| formula | symmetry | case | theory | DOS near EF (about ±0.4 eV) [states/eV per atom] |
|---|---|---|---|---|
| Pt₃Cu₂ | #164 | Li(Cu) center, substituted fraction x = 1/14 | r2SCAN+SOC | 0.725 |
| W₃SnS₇Se | #156 | neutral Fᵢ center, periodic cell with 36 atoms | r2SCAN+SOC | 0.120 |
| CaCu5-type SrPt₅ | - | - | HSE | 0.512 |
| D019 Ti3In | P63/mmc | W substituting for Ti, 1 in 18 | HISS | 0.647 |